Simulation summary

## rock-salt RbF (No. 225), (110) in-plane biaxial strain of -3%, no out-of-plane cell relaxation
RPBE+D3 results
remark: doubtful
orientationally averaged effective hole mass (harmonic average): 3.455 m_0

## Hg4GaVO8 (No. 22)
PBE+D3(BJ) results
remark: doubtful: the differences between the cells may be largely numerical noise or rounding
orientationally averaged effective hole mass (harmonic average): 3.103 m_0